Q: What does revPBE give for ordered W₀.₈Mo₀.₂N (space group #187)?
A: The mean density of states in a window of roughly ±0.2 eV centred on EF is 0.586 states/eV per atom.

Q: What does PBEsol give for FeCoNi6 (space group R-3m)?
A: The mean density of states in a window of roughly ±0.2 eV centred on EF is 1.196 states/eV per atom, the near-EF spin polarization is -66.99 % and the max. atomic spin moment ms is 2.786 μB.

Q: What does PBE give for AgTiS₂ (space group #160) (cell parameters taken from AgZrS₂) (remark: doubtful)?
A: The mean density of states in a window of roughly ±0.2 eV centred on EF is 0.584 states/eV per atom and the near-EF spin polarization is 50.18 %.

Q: What does r2SCAN give for VMoN₂ (space group #187) ((0001) in-plane biaxial strain of +2%, no out-of-plane cell relaxation)?
A: The mean density of states in a window of roughly ±0.2 eV centred on EF is 0.583 states/eV per atom, the E(ε) − E(0) is 17.38 meV per atom and the average in-plane stress (tensile positive) is 14.36 GPa.